Al2In3N6Sc (P31m) was studied in GW (G₀W₀@PBE), where its computed lowest direct band-gap energy E_dir equals 1.921 eV. Within EAM (force field), bcc copper is found to have a Voigt–Reuss–Hill shear modulus of 31.67 GPa, a Young's modulus E in the Hill approximation of 87.67 GPa, an elastic stiffness coefficient c11 of 131.3 GPa, an elastic stiffness coefficient c12 of 123.6 GPa, an elastic stiffness coefficient c44 of 87.91 GPa and a relative energy vs. the I4/mmm polymorph of 0.00 meV per atom. Measurements on Cu (Fm-3m) find a Young's modulus of 120 GPa (293 K, soft). Measurements on Cu (fcc, Fm-3m) find a shear modulus of 46 GPa. MgSiO3 (Cm) (+0.75% biaxial strain in the (100) plane) was studied in rigid-ion Morse (force field), where its elastic strain energy equals 0.575 meV per atom and its mean biaxial stress (tension positive) equals 1.206 GPa. Within SevenNet-0 (machine-learned potential), Ag2GaPt (F-43m) is found to have an elastic stiffness coefficient c11 of 113.3 GPa, an elastic stiffness coefficient c12 of 124.2 GPa and an elastic stiffness coefficient c44 of 2.59 GPa. GaIn3Sb4 (Amm2) (+3.6% uniaxial strain along [010]) was studied in DFT-PBEsol, where its mean atomic volume equals 33.6 A^3/atom. Within DFT-PBEsol, Co3Cu3NbOs (P-4m2) is found to have a density of electronic states g(E) within roughly 0.2 eV on either side of the Fermi level of 1.091 states/eV per atom, a spin polarization near the Fermi level of -16.12 % and a maximum local spin moment of 0.881 μ_B. Within DFT (LDA), CdMnS2 (Cm) is found to have a maximum local spin moment of 4.408 μ_B. FeNi (Fmmm) was studied in DFT-PBE (remark: doubtful: it includes the strain energy of another functional's geometry), where its total-energy difference E − E(ordered Pmmn) equals -13.61 meV per atom. ordered CsSn0.5Ge0.5Br3 (P4/mmm) (+0.75% shear strain between [100] and [001]) was studied in DFT-PBEsol, where its elastic strain energy equals 0.038 meV per atom and its τ_shear equals 0.048 GPa. Within TPSS, Pb2S6ScTa (C2/m) (+1% uniaxial strain along [100]) is found to have a m_h* (harmonic average over directions) of 0.483 m_e. Within DFT-r2SCAN, Ta3Nb2VN6 (P3) (+2.4% biaxial strain in the (0001) plane) is found to have a density of electronic states g(E) within roughly 0.4 eV on either side of the Fermi level of 0.143 states/eV per atom, an elastic strain energy of 26.08 meV per atom and a mean biaxial stress (tension positive) of 15.18 GPa. N3Ti2Zr (P-3m1) (at 7.5 GPa) was studied in PW91, where its density of electronic states g(E) within roughly 0.2 eV on either side of the Fermi level equals 0.347 states/eV per atom. Al2GaN3 (Cmc2_1) (-0.8% biaxial strain in the (001) plane) was studied in DFT-PBEsol, where its lowest ω_opt(Γ) (< 0 if imaginary) equals 132.8 cm⁻¹ and its ε_∞ (isotropic average) equals 4.932. ordered Hf0.5Zr0.5N (P4/mmm) (+0.8% biaxial strain in the (001) plane) was studied in MACE-MPA-0 (machine-learned potential), where its elastic strain energy equals 2.529 meV per atom and its mean biaxial stress (tension positive) equals 4.158 GPa. Within DFT-PBEsol, SiSn2 (Imm2) (at 4 GPa) is found to have a lattice parameter a of 4.262 Å, a cell length b of 12.80 Å, a cell length c of 6.049 Å, a density ρ of 5.344 g/cm3, an average nearest-neighbor distance ⟨d_NN⟩ of 2.574 Å and an average Sn-site bond length (4 nearest neighbors) of 2.650 Å. C4Ta3V3 (P-3m1) (at 5 GPa) was studied in DFT-PBEsol, where its net magnetization equals 0.13 μB/atom.